Calculated properties

bare Cu(111) versus hydroxylated monoclinic ZrO2(-111), with 4.5 bridging OH per nm², initial uptake of HfCl4 after the inhibitor acetylacetone (enol) (100 Pa; a full layer wherever it stays), precursor at 10 Pa by transition-state theory on r²SCAN+rVV10 (no better than guessing on published processes) (remark: this method missed its lab check on sticking probabilities; first steps on ideal surfaces, not a film's selectivity; this approach missed its lab check on selectivity; uptake on Cu(111) may be too high; uptake on ZrO2 is rough) => base-10 logarithm of the uptake rate on Cu(111) relative to ZrO<sub>2</sub> at 150 °C 5.6, base-10 logarithm of the uptake rate on Cu(111) relative to ZrO<sub>2</sub> at 250 °C 5.3, base-10 logarithm of the uptake rate on Cu(111) relative to ZrO<sub>2</sub> at 350 °C 5.1